{"formula": "SrB₄O₇", "sg": "Pmn2₁", "case": "fluorine-for-oxygen substitution (F_O) (site 3 of 4), 1/28 substitution", "xc": "MS0", "net spin magnetisation per cell [μ_B]": 1, "highest spin moment of any atom [μ_B]": 0.383}
{"formula": "In₂Ga₃Al₂Sb₇", "sg": "Imm2", "case": "neutral aluminum interstitial (Alᵢ), 28-atom simulation cell", "xc": "HSE12", "remark": "doubtful", "net spin magnetisation per cell [μ_B]": 0.500, "highest spin moment of any atom [μ_B]": 0.095}
{"formula": "Y₂H₂ClI₃", "sg": "P3m1", "case": "neutral hydrogen interstitial (Hᵢ), 32-atom simulation cell", "xc": "r2SCAN+D3(BJ)", "net spin magnetisation per cell [μ_B]": 1, "highest spin moment of any atom [μ_B]": 0.095}
{"formula": "BeZnI₄", "sg": "C2", "case": "tellurium-for-iodine substitution (Te_I), 1/24 substitution", "xc": "r2SCAN+D4", "net spin magnetisation per cell [μ_B]": 1, "highest spin moment of any atom [μ_B]": 0.388}
{"formula": "Hf2ZrVSe8", "sg": "P2/m", "case": "Ta substituting for Hf (site 1 of 2), 1 in 4", "xc": "HSEsol", "net spin magnetisation per cell [μ_B]": 3.041, "highest spin moment of any atom [μ_B]": 1.805}
{"formula": "scheelite-type SrMoO4", "sg": "I41/a", "case": "Ni substituting for Mo, 1 in 4", "xc": "r2SCAN+rVV10", "net spin magnetisation per cell [μ_B]": 4, "highest spin moment of any atom [μ_B]": 1.495}
{"formula": "KAgO₂", "sg": "Pmmm", "case": "neutral potassium vacancy (V_K), 32-atom simulation cell", "xc": "PBEsol", "remark": "doubtful: the moment doesn't fit the electron count, so bands are partly filled on this k-mesh", "net spin magnetisation per cell [μ_B]": 0.837, "highest spin moment of any atom [μ_B]": 0.041}
{"formula": "RbNbAsO₅Cl", "sg": "P4/nmm", "case": "zirconium-for-niobium substitution (Zr_Nb), 1/4 substitution", "xc": "HLE17", "net spin magnetisation per cell [μ_B]": 1.01, "highest spin moment of any atom [μ_B]": 0.407}
{"formula": "Ba₂ZnNAs", "sg": "P2₁/m", "case": "aluminum-for-zinc substitution (Al_Zn), 1/8 substitution", "xc": "r²SCAN", "remark": "doubtful", "net spin magnetisation per cell [μ_B]": 0.245, "highest spin moment of any atom [μ_B]": 0.006}
{"formula": "YScO3", "sg": "Pnma", "case": "Cr substituting for Sc, 1 in 8", "xc": "r2SCAN+rVV10", "net spin magnetisation per cell [μ_B]": 3, "highest spin moment of any atom [μ_B]": 2.553}
{"formula": "Na₂CaSnBr₆", "sg": "R3", "case": "neutral sodium vacancy (V_Na) (site 1 of 2), 30-atom simulation cell", "xc": "LDA", "net spin magnetisation per cell [μ_B]": 0.967, "highest spin moment of any atom [μ_B]": 0.226}
{"formula": "Mn6FeGaN2", "sg": "Fm-3m", "case": "neutral Ga-on-Fe antisite, 40-atom cell", "xc": "HSE06", "net spin magnetisation per cell [μ_B]": 95.83, "highest spin moment of any atom [μ_B]": 3.499}